DFT results

We ran r2SCAN+rVV10 on LiSn2Te3 in P-3m1 and found that its V/N is 28.7 Å³ per atom.